First-principles data

formula	system	theory	remark	result
clean Al(110) surface after uptake of 13.3 Br atoms/nm²	reaction 1/2 Br2(g) → Br(surface), 0.90 nm² cell	rev-vdW-DF2//r2SCAN+rVV10	r2SCAN+rVV10 missed its lab check; a rebuilt layer, which a real surface needn't reach	cumulative average reaction energy up to this coverage, starting from zero -1.84 eV; avg. reaction energy, initial coverage 8.9 nm⁻², final coverage as stated -1.73 eV
Si(100)-(2×1):H (one H on each dimer atom) after adsorbing 3.4 HCl per nm²	reaction HCl(g) → HCl(surface, split or whole), 1.18 nm² cell	rev-vdW-DF2//r2SCAN+rVV10	r2SCAN+rVV10 missed its lab check on metals; a rebuilt layer, which a real surface needn't reach	cumulative average reaction energy up to this coverage, starting from zero -0.89 eV; avg. reaction energy, initial coverage 2.5 nm⁻², final coverage as stated -0.76 eV
restructured amorphous Si3N4 surface bearing NH2 and NH following exchange of 0.9 NH2 per nm² for bromine	reaction NH2(surface) + HBr(g) → Br(surface) + NH3(g), 1.16 nm² cell	HSE06//r2SCAN+rVV10	not checked against measurements; its edge-sharing tetrahedra may be unusually reactive; one patch of a glass that a learned potential made	cumulative average reaction energy up to this coverage, starting from zero -0.47 eV
clean Cu(111) surface after uptake of 1.5 Br atoms/nm²	reaction HBr(g) → Br(surface) + 1/2 H2(g), 0.66 nm² cell	r2SCAN+rVV10	this method missed its lab check	cumulative average reaction energy up to this coverage, starting from zero -1.65 eV
fluorinated α-Al2O3(0001), with 15.3 bridging F per nm², after replacing 2.9 O per nm² by 2 F each	reaction O(surface) + 2 HF(g) → 2 F(surface) + H2O(g), 1.37 nm² cell	r2SCAN+rVV10	not checked against measurements; a rebuilt layer, which a real surface needn't reach	cumulative average reaction energy up to this coverage, starting from zero -0.59 eV; avg. reaction energy, initial coverage 2.2 nm⁻², final coverage as stated -0.51 eV
rearranged form of bare monoclinic HfO2(001), after replacing 2.8 O per nm² by S	reaction O(surface) + H2S(g) → S(surface) + H2O(g), 1.05 nm² cell	r2SCAN+rVV10	not checked against measurements	cumulative average reaction energy up to this coverage, starting from zero -0.28 eV; avg. reaction energy, initial coverage 0.9 nm⁻², final coverage as stated -0.24 eV
F/RuAl(110) with 12.0 F atoms nm⁻² adsorbed on the originally clean surface	reaction HF(g) → F(surface) + 1/2 H2(g), 1.00 nm² cell	rev-vdW-DF2//r2SCAN+rVV10	r2SCAN+rVV10 missed its lab check; a rebuilt layer, which a real surface needn't reach; r2SCAN+rVV10's magnetism here may be an artefact	cumulative average reaction energy up to this coverage, starting from zero -1.37 eV
hydroxylated α-quartz SiO2(0001) (9.7 geminal silanols/nm²) after adsorption of 1.4 HF/nm²	reaction HF(g) → HF(surface, split or whole), 1.44 nm² cell	RPA@PBEsol//r2SCAN+rVV10	not checked against measurements	cumulative average reaction energy up to this coverage, starting from zero -0.64 eV
restructured, hydroxylated h-La2O3(0001) surface bearing OH, after OH-to-Cl exchange at 2.5 sites per nm²	reaction OH(surface) + HCl(g) → Cl(surface) + H2O(g), 1.20 nm² cell	rev-vdW-DF2//r2SCAN+rVV10	not checked against measurements	cumulative average reaction energy up to this coverage, starting from zero -1.01 eV; avg. reaction energy, initial coverage 0.8 nm⁻², final coverage as stated -0.86 eV
initially bare NiAl(110), after adsorbing 8.7 N per nm²	reaction 1/2 N2(g) → N(surface), 0.92 nm² cell	RPBE//r2SCAN+rVV10	r2SCAN+rVV10 missed its lab check; a rebuilt layer, which a real surface needn't reach; r2SCAN+rVV10's magnetism here may be an artefact; this coverage is unstable against its neighbours, or a lower structure was missed	cumulative average reaction energy up to this coverage, starting from zero 0.16 eV; avg. reaction energy, initial coverage 4.3 nm⁻², final coverage as stated 0.06 eV
Ge(100)-p(2×2) + 15.6 F/nm², adsorbed on the bare buckled-dimer surface	reaction 1/2 F2(g) → F(surface), 1.28 nm² cell	RPBE//r2SCAN+rVV10	r2SCAN+rVV10 missed its lab check on metals; a rebuilt layer, which a real surface needn't reach	cumulative average reaction energy up to this coverage, starting from zero -3.03 eV; avg. reaction energy, initial coverage 12.5 nm⁻², final coverage as stated -2.95 eV
Si0.5Ge0.5(100), with OH on each dimer's Si and H on its Ge, on alternate sides of the row, after replacing 2.4 OH per nm² by Cl	reaction OH(surface) + HCl(g) → Cl(surface) + H2O(g), 1.23 nm² cell	HSE06//r2SCAN+rVV10	r2SCAN+rVV10 missed its lab check on metals; one random arrangement of the alloy	cumulative average reaction energy up to this coverage, starting from zero -0.23 eV; avg. reaction energy, initial coverage 1.6 nm⁻², final coverage as stated -0.22 eV